{"compound": "HfO2", "space_group": "Pca21", "system": "La on Hf's site, charge +2, spin 3/2, about C1 symmetry, nucleus: O with 3 Hf at 2.14 to 2.27 Å and 1 O at 2.29 Å, with the most spin", "method": "r2SCAN on HSE06 geometries", "remark": "a lower, rearranged state exists; the ground state is unsure; the defect's images may have set the spin's place; the electron may be partly the host's own", "¹⁷O quadrupole coupling constant [MHz]": -7.72, "spin-up minus spin-down electron count in the atom's Voronoi cell [electrons]": 0.547}